PBEsol run on Zr5Ta (space group P-62m) (remark: doubtful: the cell is unstable against strain in DFT) finished: elastic constant C11 = -31.87 GPa, elastic constant C12 = 262.3 GPa, elastic constant C13 = 88.22 GPa, elastic constant C33 = 188.8 GPa, elastic constant C44 = 11.36 GPa
SevenNet-l3i5 (machine-learned potential) run on SrMgAg4Sn2 (space group R-3m) finished: elastic constant C11 = 89.16 GPa, elastic constant C12 = 58.20 GPa, elastic constant C13 = 45.27 GPa, elastic constant C33 = 57.77 GPa, elastic constant C44 = 3.17 GPa
PET-OMat-S (machine-learned potential) run on CoIn8 (space group P-62m) finished: elastic constant C11 = 34.50 GPa, elastic constant C12 = 35.38 GPa, elastic constant C13 = 27.65 GPa, elastic constant C33 = 47.45 GPa, elastic constant C44 = 10.55 GPa
PBEsol run on CoCu3Al (space group I4mm) (remark: doubtful: the cell is unstable against strain in DFT) finished: elastic constant C11 = 152.6 GPa, elastic constant C12 = 182.3 GPa, elastic constant C13 = 142.5 GPa, elastic constant C33 = 192.0 GPa, elastic constant C44 = 119.4 GPa